compound, system, theory, remark, mass-weighted atomic displacement between the relaxed -1 and -2 charge states [amu^½ Å], "max. atomic displacement, -1/-2 [Å]"
baddeleyite-type HfO2, "N(i)-H(i), total magnetic moment 1 μB for q = -1 and 0 μB for q = -2, metastable configuration at q = -2", HSE06, one charge is never the lowest (negative U); the same atoms are lower as another defect, 3.88, 0.28